crystal, space group, case, method, result
(001)-oriented CsSi(P₂O₇)F surface, P2₁, O termination above Cs, DFT-r2SCAN, outer atoms move out from slab middle (O) -0.03 Å
(001)-oriented K₂CdSb(SH)S₃ surface, P1̄, "H termination above S, K and Cd", r2SCAN+rVV10, outer atoms move out from slab middle (H) -0.08 Å
(110)-oriented NaEu(C₂O₄)(SO₃)·3H₂O surface, P1̄, "O (out of OH₂) termination above H, OS, O, 2 H (out of OH₂) and H", r2SCAN+rVV10, outer atoms move out from slab middle (O) 0.23 Å
(111)-oriented c-indium oxide surface, -, 3 O termination above 3 O and 3 O, DFT-r2SCAN, outer atoms move out from slab middle (O) -0.02 Å
(011)-oriented orthorhombic indium vanadate surface, -, 2 O termination above 2 O and V, DFT-r2SCAN, outer atoms move out from slab middle (O) -0.08 Å
HfNbO4, I41md, "(110) surface, ending in 2 O over HfNb", DFT-r2SCAN, outer atoms move out from slab middle (O) 0.06 Å
(210)-oriented ordered Ga₀.₇₅Al₀.₂₅P surface, P4̄3m, a half-occupied layer of GaAl termination above 2 P, DFT-r2SCAN, outer atoms move out from slab middle (Ga) -0.78 Å; outer atoms move out from slab middle (Al) -1.00 Å
(102)-oriented TlCu₄S₃ surface, P4/mmm, Cu termination above Cu and S, DFT-r2SCAN, outer atoms move out from slab middle (Cu) -0.78 Å
(101)-oriented RbIn₃S₅ surface, P2/m, a half-occupied layer of Rb termination above Rb and S, r2SCAN+rVV10, outer atoms move out from slab middle (Rb) -0.37 Å
(112̄0)-oriented Ba₃ZnTiWO₉ surface, P6₃mc, 2 O termination above O, DFT-r2SCAN, outer atoms move out from slab middle (O) -0.14 Å
(311)-oriented Ba₂HfSnO₆ surface, Fm3̄m, a half-occupied layer of Sn termination above BaO₃, DFT-r2SCAN, outer atoms move out from slab middle (Sn) 0.03 Å
iron ditelluride (FeTe₂), Pa3̄, "(100) facet, Te termination above Fe", DFT-r2SCAN, outer atoms move out from slab middle (Te) 0.01 Å
(210)-oriented WMnB surface, Pnma, B termination above W, DFT-r2SCAN, outer atoms move out from slab middle (B) -0.10 Å
MgIn2F4, C2/c, "(010) surface, ending in 2 F over 2 In", DFT-r2SCAN, outer atoms move out from slab middle (F) -0.04 Å
rubidium tungstate (Rb₂WO₄), C2/m, "(201̄) facet, Rb termination above O", DFT-r2SCAN, outer atoms move out from slab middle (Rb) -0.16 Å
(101̄)-oriented Ca₄Ir₈As₇ surface, P2₁/m, "a half-occupied layer of As termination above Ir, Ir, Ca, Ir, As, 2 As and CaIr", DFT-r2SCAN, outer atoms move out from slab middle (As) 0.07 Å
(131)-oriented Sr₅CaTe₆ surface, C2/m, Sr₅CaTe₆ termination above Sr₅CaTe₆, r2SCAN+rVV10, outer atoms move out from slab middle (Te) 0.06 Å; outer atoms move out from slab middle (Sr) -0.07 Å; outer atoms move out from slab middle (Ca) -0.18 Å
(101̄)-oriented C₄H₆O₇Sr surface, P2₁, "H (out of CH) termination above 2 O, H, H, O, C, C (out of CH) and H", r2SCAN+rVV10, outer atoms move out from slab middle (H) 0.37 Å
NiCoAsO6, P-31c, "(10-10) surface, ending in CoO2 (out of CoAsO4) over AsO2 (out of CoAsO4) and Ni2O4", DFT-r2SCAN, outer atoms move out from slab middle (O) -0.04 Å; outer atoms move out from slab middle (Co) -0.23 Å
CaSc3Rh4, R-3m, "(01-12) surface, ending in half a plane of Sc over 2 Rh", DFT-r2SCAN, outer atoms move out from slab middle (Sc) -0.20 Å
spinel CoCr2O4, Fd-3m, "(111) surface, ending in half a plane of Cr over Co", r2SCAN+U, outer atoms move out from slab middle (Cr) -0.06 Å
B2 MnZn, Pm-3m, "(111) surface, ending in half a plane of Mn over Zn", DFT-r2SCAN, outer atoms move out from slab middle (Mn) -0.23 Å
VSb2O5, Pnma, "(010) surface, ending in O over Sb", r2SCAN+U, outer atoms move out from slab middle (O) 0.01 Å
Mn3Pd5, Cmmm, "(221) surface, ending in Mn3Pd5 over Mn3Pd5", DFT-r2SCAN, outer atoms move out from slab middle (Pd) -0.04 Å; outer atoms move out from slab middle (Mn) -0.02 Å